Calculated properties

r2SCAN meta-GGA run on rhombohedral Ni₃Rh₃Se₈ (space group R3̄m, no. 166) finished: ΔE_f = -0.46 eV/atom
r2SCAN meta-GGA run on FeCoNi4 (space group P21/m) finished: ΔE_f = -0.05 eV/atom
r2SCAN meta-GGA run on orthorhombic Ba₃Ca₂Ag₃ (space group Cmcm, no. 63) finished: ΔE_f = -0.20 eV/atom
r2SCAN+rVV10 run on Y6GaBi2 (space group P-62m) finished: ΔE_f = -0.74 eV/atom
r2SCAN meta-GGA run on NdNi2Ge2 (space group I4/mmm) finished: ΔE_f = -0.71 eV/atom
r2SCAN meta-GGA run on Fe6CoRh (space group Cmmm) finished: ΔE_f = -0.13 eV/atom
r2SCAN meta-GGA run on rhombohedral AgGa (space group R3̄m, no. 166) finished: ΔE_f = 0.03 eV/atom
r2SCAN+rVV10 run on triclinic CsGeTaSe₅ (space group P1̄, no. 2) finished: ΔE_f = -0.86 eV/atom
r2SCAN meta-GGA run on FrGeF5 (space group Imma) finished: ΔE_f = -2.83 eV/atom
r2SCAN meta-GGA run on tetragonal TaNbSi₂Sb₂ (space group P4mm, no. 99) finished: ΔE_f = -0.39 eV/atom
r2SCAN+rVV10 run on monoclinic YPaS₄ (space group C2/m, no. 12) finished: ΔE_f = -2.00 eV/atom
r2SCAN+rVV10 run on Ba3Pd4Sb4 (space group C2/m) finished: ΔE_f = -0.96 eV/atom
r2SCAN meta-GGA run on tetragonal Ce₄ThO₁₀ (space group I4/m, no. 87) finished: ΔE_f = -3.81 eV/atom
r2SCAN meta-GGA run on tetragonal BaZn₉Al₂ (space group I4₁/amd, no. 141) finished: ΔE_f = -0.17 eV/atom
r2SCAN meta-GGA run on orthorhombic Pa₃WN₇ (space group C222₁, no. 20) finished: ΔE_f = -1.55 eV/atom
r2SCAN meta-GGA run on tetragonal CaPd₂Ge₂ (space group I4/mmm, no. 139) finished: ΔE_f = -0.73 eV/atom
r2SCAN meta-GGA run on MgCu2-type NpNi₂ finished: ΔE_f = -0.31 eV/atom
r2SCAN meta-GGA run on tetragonal La₂YPd₄Ge₃ (space group P4̄m2, no. 115) finished: ΔE_f = -0.90 eV/atom
r2SCAN meta-GGA run on rhombohedral Cu₂Sb₃ (space group R3̄c, no. 167) finished: ΔE_f = 0.11 eV/atom
r2SCAN+U run on trigonal CsPu(PO₄)₂ (space group P3̄, no. 147) finished: ΔE_f = -2.67 eV/atom
r2SCAN meta-GGA run on omega-Zr (space group P6/mmm) finished: ΔE_f = 0.00 eV/atom
r2SCAN meta-GGA run on triclinic Mg₃In₂Sn₆ (space group P1̄, no. 2) finished: ΔE_f = 0.05 eV/atom
r2SCAN meta-GGA run on monoclinic Cu₈Ge₃ (space group C2/m, no. 12) finished: ΔE_f = 0.06 eV/atom
r2SCAN+rVV10 run on orthorhombic C₆H₈Cl₈N₄Pt (space group Pnnm, no. 58) finished: ΔE_f = -0.37 eV/atom